Calculated properties

TiWTa3C5 in Imm2 was studied in WC (remark: doubtful: it includes the strain energy of another functional's geometry), where its heat of formation equals -0.59 eV atom⁻¹. As measured, Al0.25Ga0.75N (alloy) has an optical gap of 4.2 eV (film, nanostructure, 10 K, approximate absorption edge, waveguide layer in GaN quantum dot heterostructure, photoluminescence excitation). AlGa3N4 in Cm was studied in HSE06@PBE, where its calculated energy gap equals 3.93 eV. Within WC, Cs2LiSbI6 in Fm-3m (at 3 GPa) is found to have a calculated Eg^dir of 2.054 eV. InAl3La2 in Pmm2 (ε_biax = -1% in the (001) plane) was studied in PBEsol, where its average volume per atom equals 24.0 A^3/atom. SnGe2Si in Cm (+3% uniaxial strain along [100]) was studied in HSE06, where its calculated energy gap equals 0.21 eV. Within r²SCAN, cubic TaSrO3 is found to have an average volume per atom of 13.2 A^3/atom. Within PBEsol, Ga4Ta2ScYAs4 in C222 (+1% uniaxial strain parallel to [100]) is found to have a calculated energy gap of 0.00 eV. Within PBEsol, Al8P3As5 in Amm2 (remark: without LO-TO splitting) is found to have a highest Γ-point phonon frequency of 421 cm^-1. Within PBEsol, TiZrHfN3 in P3m1 (ε_biax = -3% in the (0001) plane) is found to have an average volume per atom of 10.5 A^3/atom. SnGe3SSe3 in Pm was studied in rev-vdW-DF2, where its average volume per atom equals 23.8 A^3/atom. When unstrained SiC (cubic, F-43m) is measured, the smallest direct gap is 6.0 eV (300 K). SiC (silicon carbide) in R-3m (+0.8% uniaxial strain parallel to [11-20]) was studied in GLLB-SC, where its calculated Eg^dir equals 2.196 eV. β-MoSi2 in P6222 was studied in PET-OMAD-S (machine-learned potential), where its lowest zone-centre optic mode frequency (negative when imaginary) equals 184.3 cm^-1. Mg3SSeTe in P3m1 was studied in PBE+D3(BJ), where its effective mass of electrons equals 0.22 m0. Within revPBE+D3(BJ), a sheet of La2O2Bi2Se3S is found to have a calculated Eg^dir of 0.749 eV. Within r²SCAN, GaBaGeH in P3m1 (remark: without LO-TO splitting) is found to have a highest Γ-point phonon frequency of 1188 cm^-1. Within PBE, GaIn2ScN4 in Cmmm (ε_biax = -1.2% in the (001) plane) is found to have a distance from In to its farthest first-shell neighbor of 2.328 angstrom and a lattice strain perpendicular to the (001) planes of 1.115 %.